Computed values

cubic Y2O3 (Ia-3), N on O's site next to a vacancy of O, charge 0, spin 1/2, about C1 symmetry, nucleus: Y with 4 O at 2.19 to 2.38 Å and 1 N at 2.20 Å, 3.71 Å from the atom with the most spin / HSE06 (remark: hardly checked against measurements for such a metal; the orbital term is left out, and may be large; the isotropic part lacks core polarization) / ⁸⁹Y hyperfine A-tensor eigenvalue of smallest magnitude -11.4 MHz / yttrium-89 principal hyperfine coupling of intermediate magnitude -11.6 MHz / largest-magnitude principal component of A(⁸⁹Y) -22.3 MHz